Calculated properties

Formula  System  Theory  Remark  Thermodynamic threshold (T = 0 K) [eV]
reaction SiF₃I(g) + e⁻ → SiF₃⁺(g) + I⁻(g) + e⁻  -  CCSD(T)//ωB97X-D3(BJ)  not checked against measurements  9.50
the gas-phase dissociative ionization e⁻ + GeF(NH2)3 → Ge(NH2)3 + F⁺ + 2 e⁻  -  ωB97M-V//ωB97X-D3(BJ)  not checked against measurements  23.04
gas-phase dissociative electron attachment e⁻ + Te(iPr)F → Te(iPr) + F⁻  -  PBE0-D3(BJ)//ωB97X-D3(BJ)  not checked against measurements; a structure keeps a stray imaginary mode  0.26
gas-phase dissociative electron attachment e⁻ + ReMe → Re + CH3⁻  -  CCSD(T)//ωB97X-D3(BJ)  not checked against measurements  1.87
dissociative electron attachment to gas-phase CrO₂(OH)₂ yielding O⁻ and CrO(OH)₂  -  PBE0-D3(BJ)//ωB97X-D3(BJ)  not checked against measurements; the double hybrid and the other functionals disagree  2.64
gas-phase ion-pair formation e⁻ + InH2(NEt2) → InH2⁻ + NEt2⁺ (rearranged) + e⁻  -  CCSD(T)//ωB97X-D3(BJ)  not checked against measurements  6.49
gas-phase dissociative ionization e⁻ + SiH3(NHMe) → SiH2(NHMe) + H⁺ + 2 e⁻  -  CCSD(T)//ωB97X-D3(BJ)  not checked against measurements  17.43
dissociative electron attachment to gas-phase WCl₅(AsH₃) yielding Cl⁻ and WCl₄(AsH₃)  -  PBE0-D3(BJ)//ωB97X-D3(BJ)  not checked against measurements  -0.85
gas-phase dissociative ionization e⁻ + SnH3(NHMe) → SnH3⁺ + NHMe + 2 e⁻  -  r2SCAN-D4//ωB97X-D3(BJ)  not checked against measurements  10.28
gas-phase dissociative electron attachment e⁻ + CuCp(PMe3) → Cu(PMe3) + Cp⁻  -  B2GP-PLYP-D3(BJ)//ωB97X-D3(BJ)  not checked against measurements  2.06
gas-phase dissociative ionization e⁻ + MoO2EtCl → MoO2Et⁺ + Cl + 2 e⁻  -  PBE0-D3(BJ)//ωB97X-D3(BJ)  not checked against measurements  12.51
gas-phase ion-pair formation e⁻ + TiMeF3 → TiF3⁻ + CH3⁺ + e⁻  -  CCSD(T)//ωB97X-D3(BJ)  not checked against measurements; spin-contaminated  11.34
the gas-phase dissociative ionization e⁻ + CoCl2(PMe3) → CoCl(PMe3) + Cl⁺ + 2 e⁻  -  ωB97M-V//ωB97X-D3(BJ)  not checked against measurements  16.56
the gas-phase dissociative ionization e⁻ + SnEt2Cl2 → SnEtCl2 + C2H5⁺ + 2 e⁻  -  B2GP-PLYP-D3(BJ)//ωB97X-D3(BJ)  not checked against measurements  10.75
gas-phase ion-pair formation e⁻ + GaMe2(iPr) → GaMe(iPr)⁺ + CH3⁻ + e⁻  -  B2GP-PLYP-D3(BJ)//ωB97X-D3(BJ)  not checked against measurements  8.93
the gas-phase dissociative electron attachment e⁻ + W(CO)5(OH2) → W(CO)4(OH2)⁻ + CO  -  B2GP-PLYP-D3(BJ)//ωB97X-D3(BJ)  not checked against measurements  0.51
gas-phase dissociative ionization e⁻ + MoCl(PMe3) → Mo(PMe3) + Cl⁺ + 2 e⁻  -  ωB97M-V//ωB97X-D3(BJ)  not checked against measurements; a ground state's spin is unsure  18.04
the gas-phase dissociative ionization e⁻ + PCl2(OEt) → PCl2⁺ + OEt + 2 e⁻  -  CCSD(T)//ωB97X-D3(BJ)  not checked against measurements; a structure keeps a stray imaginary mode  12.40
gas-phase dissociative electron attachment e⁻ + EtCHO → CH2CH2CHO + H⁻  parent molecule: propanal  r2SCAN-D4//ωB97X-D3(BJ)  not checked against measurements  3.40
the gas-phase dissociative electron attachment e⁻ + MoCpH → MoH + Cp⁻  -  PBE0-D3(BJ)//ωB97X-D3(BJ)  not checked against measurements; a ground state's spin is unsure  1.21
reaction Rh(CO)₂(NO)(g) + e⁻ → Rh(CO)(NO)(g) + CO⁺(g) + 2e⁻  -  CCSD(T)//ωB97X-D3(BJ)  not checked against measurements; some of this molecule's thresholds have a large triples correction  15.06
dissociative electron ionisation of an isolated RhF₄ molecule into RhF₃⁺, atomic fluorine and 2 outgoing electrons  -  ωB97M-V//ωB97X-D3(BJ)  not checked against measurements; a ground state's spin is unsure  14.18
gas-phase dissociative ionization e⁻ + GeH2(PMe3) → GeH(PMe3)⁺ + H + 2 e⁻  -  CCSD(T)//ωB97X-D3(BJ)  not checked against measurements  9.12
dissociative attachment process e + GaH₂F → H + GaHF⁻ in the gas phase  -  ωB97M-V//ωB97X-D3(BJ)  not checked against measurements  1.58
the gas-phase dissociative electron attachment e⁻ + GeHI2 → GeI2 + H⁻  -  ωB97M-V//ωB97X-D3(BJ)  not checked against measurements  0.71
the gas-phase dissociative ionization e⁻ + ScCl2I → ScCl2 + I⁺ + 2 e⁻  -  B2GP-PLYP-D3(BJ)//ωB97X-D3(BJ)  not checked against measurements; includes a large, rough spin-orbit shift  14.17
gas-phase dissociative ionization e⁻ + Ni(CNMe) → Ni + CNMe⁺ + 2 e⁻  CNMe: methyl isocyanide  ωB97M-V//ωB97X-D3(BJ)  not checked against measurements; unsure, as CCSD(T) disagrees; the double hybrid and the other functionals disagree  12.67
gas-phase dissociative ionization e⁻ + ZrCl4(NCMe) → ZrCl4⁺ + MeCN + 2 e⁻  NCMe: acetonitrile  ωB97M-V//ωB97X-D3(BJ)  not checked against measurements  12.02
gas-phase ion-pair formation e⁻ + AlH2(NEt2) → AlH(NEt2)⁺ + H⁻ + e⁻  -  r2SCAN-D4//ωB97X-D3(BJ)  not checked against measurements  8.94
gas-phase dissociative electron attachment e⁻ + Sn(NMe2)3 → Sn(NMe2)2 + NMe2⁻  -  ωB97M-V//ωB97X-D3(BJ)  not checked against measurements  0.31
dissociative electron attachment to gas-phase TaF₂Cl₃ yielding F⁻ and TaFCl₃  -  r2SCAN-D4//ωB97X-D3(BJ)  not checked against measurements  2.44
GeO⁺ + OH + 2e⁻ channel in electron ionization of gas-phase GeO(OH)  -  r2SCAN-D4//ωB97X-D3(BJ)  not checked against measurements  12.69